Simulation summary

## product adduct in the gas-phase ligand-exchange reaction of MoI<sub>4</sub> with AlH(CH<sub>3</sub>)<sub>2</sub> to give MoHI<sub>3</sub> and Al(CH<sub>3</sub>)<sub>2</sub>I, triplet electronic state
PW6B95-D3(BJ)//ωB97X-D3(BJ) results
remark: not checked against measurements
enthalpy at 298 K relative to the separated reactants: -111.1 kJ/mol

## an intermediate of the gas-phase ligand exchange NbI5 + AlH(CH3)2 → NbHI4 + Al(CH3)2I, singlet, with both the old and the new bonds
ωB97M-V//ωB97X-D3(BJ) results
remark: not checked against measurements
enthalpy at 298 K relative to the separated reactants: -140.1 kJ/mol